crystal & symmetry & method & bandgap calculated with G0W0 [eV] & experiment \\
\hline
Aurivillius-phase SrBi2Ta2O9 & Cmc21 & G₀W₀@r2SCAN & 4.13 & band gap = 3.94 eV (photoconductivity) \\
AlN & Fm-3m & G₀W₀@r2SCAN & 6.89 & AlN (adamantine, P63mc): band gap = 6.2 eV (300 K) \\